Calculated properties

According to one-shot HSE06 on r2SCAN+rVV10 orbitals and geometries, a free-standing (110) film of 4 cation layers cut from non-polar orthorhombic (Pbcn) Hf0.5Zr0.5O2 (indexed on a 5.0 × 5.7 × 5.2 Å cell, Hf and Zr in alternate planes, with 2 H2O taken up on each face per 39 Å² cell) (remark: not checked against measurements; sensitive to the arrangement of H; the k-mesh can miss a band edge) has a VBM depth below the mean vacuum level of the two faces of 8.18 eV, an electron affinity averaged over both surfaces of 1.70 eV and a theoretical energy gap (counting any surface states) of 6.48 eV.